compound, system, method, remark, result
non-crystalline In2O3, "In atom (bonded to 6 O; 2.97 Å from the defect) at an O vacancy (charge +2; the missing O was bonded to 3 In; nearest metals In at 2.2 Å, In at 2.4 Å, In at 2.6 Å, In at 3.0 Å and In at 3.4 Å)", r2SCAN meta-GGA, "not checked against measurements; a learned potential made the glass; without the cell's charged background, about 0.2 eV higher per unit of positive charge; with the core hole its sign may differ", "initial-state contribution to the In 1s binding energy shift from the average over In atoms in the defect-free film -0.26 eV; initial-state contribution to the In 1s binding energy shift, referenced to the same atom with no defect present -0.09 eV"
non-crystalline Ga2O3, "O atom (bonded to 3 Ga at 1.86 to 2.01 Å), quenched structure 5, no defects", HSE06 on r2SCAN geometries, such values missed their lab check; a learned potential made the glass, ¹⁷O quadrupolar coupling constant C_Q 7.15 MHz
"initially bare tetragonal SrTiO3(001), TiO2-ended, after replacing 14.9 O per nm² by S", 1.21 nm² cell, r2SCAN+rVV10, "a rebuilt layer, which a real surface needn't reach", "mean q_Bader(Sr) before modification, lifted surface Sr bonded to 4 added S atoms 1.62 e; mean Bader charge after the modification, lifted surface Sr bonded to 4 S of the added atoms 1.58 e"
protolytic elimination of HCl from RuCl2(CO)3 + HCOOH to form Ru(HCOO)Cl(CO)3 in the gas phase, -, ωB97M-V//ωB97X-D3(BJ), -, Eckart tunnelling correction κ for the highest-energy TS at 100 °C 1; Eckart tunnelling correction κ for the highest-energy TS at 200 °C 1; Eckart tunnelling correction κ for the highest-energy TS at 300 °C 1; Eckart tunnelling correction κ for the highest-energy TS at 400 °C 1
unpassivated (110) face of rutile-structured TiO2, "ordered monolayer of the phosphonic acid C11H23O3P (R-PO(OH)2 → RPO3H* + H*, R = undec-10-enyl, H* on a surface anion)", rev-vdW-DF2, "this kind of calculation missed its lab check; sensitive to the slab's thickness; at one density or more, not every molecule is bonded to the surface; at one density or more, protons moved, so the layer isn't quite the equation's product", "surface density that minimises the energy per adsorbed molecule (2.61, 3.49 and 5.23 compared) 2.61 molecules/nm²"
(110) facet of CuCl, "ligand transfer Cl* + CH3COOH → CH3COO* + HCl, which hands CH3COO to a top Cu atom (originally bonded to 3 Cl), cell area 1.60 nm²", ωB97M-V//r2SCAN+rVV10, "not checked against measurements; the whole slab distorted, so it may not be the real surface", "reactant adsorption energy before reaction (negative means binding) -0.74 eV; reaction energy ΔE = E(separated products) − E(separated reactants), lowest-energy surface structure found 0.65 eV"
Si-terminated TaSi2(10-12) slab with Pd substituted at one Si site 4.2 Å below the surface, -, rev-vdW-DF2, -, Pd height above the topmost atoms of the clean surface -4.05 angstrom; shift of Pd from its lattice site 0.12 angstrom; nearest Pd–Si separation 2.50 angstrom; nearest Pd–Ta separation 2.72 angstrom; Bader net atomic charge Q(Pd) -0.84 e; maximum host-atom displacement Δr_max 0.24 angstrom
"H atom transfer from adsorbed SiH2Br2 to the Si-terminated Mo5Si3(110) surface, leaving SiHBr2*", -, r2SCAN+rVV10//rev-vdW-DF2, not checked against measurements, ΔE_rxn (species adsorbed separately) -0.80 eV
a-InGaO (In:Ga = 3:1), "In atom (bonded to 6 O at 2.11 to 2.28 Å), quenched structure 5, no defects", HSE06 on r2SCAN geometries, "such values missed their lab check, which had only other elements; a learned potential made the glass; the sign means little, as η is near 1", C_Q (e²qQ/h) of ¹¹⁵In -189 MHz
reaction CoCp2* → Co(cyclo[CCHCHCHCH])(Cp)* + H* on Co/Si-terminated CoSi(100) precovered with 5.1 CH3 per nm², A = 1.56 nm², rev-vdW-DF2, this method missed its lab check on clean surfaces' barriers; any barrier to entering the layer is left out, "transition-state level on the energy profile, with the gas-phase reactant as zero -0.72 eV"
zinc-blende GaAs, "Os on the Ga site (Os_Ga), ground-state structure at each charge state q", HSE06 hybrid DFT, the spin is unsure, "E_f(strained) − E_f(unstrained) for q = -1 at E_F = E_VBM, hydrostatic ΔV/V_0 = -1.5% -10 meV; formation energy relative to the unstrained crystal at -2% biaxial strain in the (001) plane, most stable orientation, defect charge -1, Fermi energy at the valence band edge -148 meV; formation enthalpy change of the defect in charge state -1 with uniaxial loading along [110] to -1% strain, preferred orientation, Fermi energy at the valence-band edge -94 meV; formation enthalpy change of the defect in charge state -1 with uniaxial loading along [110] to +1% strain, preferred orientation, Fermi energy at the valence-band edge -52 meV"
"bare Ge(100), with buckled dimers (p(2×2))", "I atom (bonded to Ge of the surface) of reacted HI (split into I (on Ge) and H (on Ge)), coverage 0.78 per nm²", HSE06 ΔSCF on r2SCAN+rVV10 geometries, not checked against measurements; other products may be lower, I 3d5/2 binding energy minus that of I bonded to H in gaseous HI -3.62 eV
amorphous In-Ga-Zn oxide (In:Ga:Zn = 1:2:1), "Ga atom (neighbours O at 1.84, 1.92 and 1.93 Å; nearest metal Ga at 2.85 Å; 3.09 Å from the defect) with the most spin in its sphere at an O vacancy holding one H (charge 0; as H on metal; the missing O was bonded to 1 In and 2 Ga; nearest metals Ga at 1.8 Å, Ga at 2.3 Å, Ga at 3.1 Å, In at 3.4 Å and Ga at 3.5 Å)", LAK on r2SCAN geometries, not checked against measurements; a learned potential made the glass; the isotropic part lacks core polarization; this form is never the stable one in HSE06, isotropic hyperfine coupling a_iso of gallium-69 4148 MHz; principal value of A(⁶⁹Ga) with the smallest magnitude 4064 MHz; intermediate-magnitude principal component of the gallium-69 hyperfine interaction 4066 MHz; ⁶⁹Ga hyperfine principal value (largest in magnitude) 4315 MHz
layered hexagonal (held flat) ZnS with Mg on 33.3% of the cation sites, "stress-free, one quasi-random Zn32Mg16S48 cell", DFT (PBEsol), not checked against measurements, cell parameter a 4.061 angstrom; c 5.508 angstrom
second intermediate in the aqueous cleavage of the Si-F bond of Si(SiH3)3-F (a cluster model of silicon after a halogen's etch) by water, "4 further explicit waters, in pure water, associative path; at this point: adduct", B3LYP-D4/C-PCM, -, r(Si–F_leaving) 2.006 angstrom; Si–O bond distance (new bond) 1.801 angstrom; ∠(new ligand–central atom–leaving group) 175 degrees
baddeleyite (ZrO2), "Cl on the O site next to La on the Zr site (Cl_O–La_Zr), charge -1, spin 1/2, on the O site with 3 Zr at a mean 2.09 Å, about C1 symmetry, nucleus: Zr with 6 O at 2.05 to 2.30 Å and 1 Cl at 2.49 Å, with the most spin", HSE06 hybrid DFT, -, spin-up minus spin-down electron count in the atom's Voronoi cell 0.400 electrons; N_s↑ − N_s↓ in the atom's PAW sphere 0.032 electrons; d contribution to the site's PAW-sphere spin magnetisation 0.294 electrons; atomic f spin population ρ_f (PAW sphere) 0.001 electrons
"freestanding (101)-oriented Hf0.5Zr0.5O2 thin film 8 cation layers thick, cut from the ferroelectric orthorhombic Pca2_1 phase", "polarization along the c axis, alternating Hf/Zr layers, coverage of 3 NH3 per 37 Å² on each surface", r2SCAN+rVV10, not checked against measurements; it may have no barrier to the lower form; only metastable, "deviation of the cation interplanar spacing d_1,2 from its bulk value (planes indexed from the surface with positive polarization charge) -16.3 %; deviation of the cation interplanar spacing d_2,3 from its bulk value (planes indexed from the surface with positive polarization charge) 6.3 %; deviation of the cation interplanar spacing d_3,4 from its bulk value (planes indexed from the surface with positive polarization charge) -1.1 %; deviation of the cation interplanar spacing d_4,5 from its bulk value (planes indexed from the surface with positive polarization charge) 1.0 %; deviation of the cation interplanar spacing d_5,6 from its bulk value (planes indexed from the surface with positive polarization charge) 1.9 %; deviation of the cation interplanar spacing d_6,7 from its bulk value (planes indexed from the surface with positive polarization charge) 4.5 %"
amorphous In-Zn oxide (In:Zn = 1:2), "O atom (neighbours Zn at 1.93 Å (which has 4 O), Zn at 2.02 Å (4 O), In at 2.18 Å (6 O), In at 2.29 Å (4 O); 3.2 Å from the defect) at an O vacancy holding one H (charge -1; as H on metal; the missing O was bonded to 2 In and 2 Zn; nearest metals Zn at 1.9 Å, In at 2.1 Å, In at 2.3 Å, Zn at 2.7 Å and Zn at 3.2 Å)", LAK ΔSCF on r2SCAN geometries, "not checked against measurements; a learned potential made the glass; it may ionize in a larger cell; metals trap two of the electrons, and in HSE06 such forms are almost never as stable as charge +1; without the cell's charged background, about 0.2 eV higher per unit of positive charge", "O 1s chemical shift in binding energy, referenced to the average of all O sites in the defect-free film -0.57 eV"
ferroelectric Pca2_1 Hf0.5Zr0.5O2(001) film sandwiched between Ti-terminated TiN(111) electrodes under short-circuit conditions, "8-cation-layer single-domain film, chemically ordered alloy, rock-salt TiN electrodes strained to match it, abrupt interfaces, polarization relative to cubic fluorite, H-enriched top interface (1/2 atom added per outermost cation), polarized toward the top electrode", RPBE on r2SCAN+rVV10 geometries, not checked against measurements; the reference film became distorted at an interface, Φ_n(top interface) − Φ_n(stoichiometric top interface) 1.00 eV
bare m-HfO2(001) surface, "N atom (bonded to 3 H, and to Hf of the surface; donating an H bond to O) of intact adsorbed NH3, adsorbate coverage of 0.95 per nm²", r2SCAN on r2SCAN+rVV10 geometries, "the surface is metastable, as it has a lower form", "Bader effective charge of nitrogen in the ground state -1.34 e; net Bader charge of the core-ionized nitrogen atom, core-hole charge included -1.41 e; extra electrons in the adsorbate's Bader volumes with the core hole relative to the ground state (overestimate of charge transfer) 0.20"
surface step SiH4* + F* → SiH3* + HF* on an Ir(211) slab carrying 12.8 preadsorbed F atoms per nm², A = 1.09 nm², RPBE//rev-vdW-DF2, "the layer rearranges into a higher form than its reference, and a lower one may exist; an adsorbed state may be short-lived; a pose with a barely broken bond is lower; the products may have a lower form, or attract", activation energy of the reverse reaction from the separately adsorbed products 1.79 eV
Al(CH3CH(CH2)CH3)2(iPr-amd) adsorbed on Al/Cu-terminated θ-CuAl2(101), "iPr-amd: N,N'-diisopropylacetamidinate", detailed balance with unit sticking on r2SCAN+rVV10//rev-vdW-DF2, the same calculation in rev-vdW-DF2 missed its lab check on binding energies, log10(k_des/s⁻¹) at 200 °C 7.7; log10(k_des/s⁻¹) at 300 °C 10.0; log10(k_des/s⁻¹) at 400 °C 11.5
[Ce(C2O4)3(H2O)2]³⁻ dissolved in water, "distorted dodecahedral, doublet, ligand bound by 6 carboxyl O; ligand, in any protonation state: oxalate", B3LYP-D4/C-PCM with no outer waters, -, highest normal-mode frequency (harmonic) 3842 cm⁻¹
aqueous half-reaction [TeO2(OH)4]²⁻ + 2 H⁺ + 2 e⁻ → [TeO3]²⁻ + 3 H2O, -, PBE0-D3(BJ)/SMD//B3LYP-D4 with 12 explicit outer waters, the method's mean absolute error on like measurements is 0.19 V, standard electrode potential vs SHE 1.04 V